DFT results

- chalcopyrite MgSnAs2, bands: hse06, direction: fastest, kelvin: 600, field: 100, length: 50, alpha: 0.68: ensemble Monte Carlo (on r2SCAN's valleys corrected by HSE06, with an input set by hand) (remark: with an input chosen by hand) mean velocity of electrons over their first 50 nm at 100 kV/cm and 600 K 3.90 10⁷ cm/s, electron mobility along the field by Monte Carlo at 600 K 1800 cm²/(V s)